Calculated properties

| Formula | Space group | Case | Functional | Remark | Formation enthalpy [eV/atom] |
|---|---|---|---|---|---|
| Nb3W3Al2 | R32 | - | GGA-PBE | - | -0.1 |
| ordered Si0.5Ge0.5O2 | Cmmm | - | MS2 | - | -2.3 |
| NbMo | P4/nmm | 4/4 superlattice | GGA-PBEsol | - | -0.1 |
| WMoN | R3m | - | GGA-PBEsol | - | -0.3 |
| TiCuIrAl | F-43m | - | GGA-PBEsol | - | -0.7 |
| HfSnO4 | I4_1/amd | - | GGA-PBEsol | - | -2.5 |
| MgInAlO4 | R3m | - | r²SCAN | doubtful: it includes the strain energy of another functional's geometry | -2.7 |
| ordered AlP0.75As0.25 | P-4m2 | - | GGA-PBE | - | -0.6 |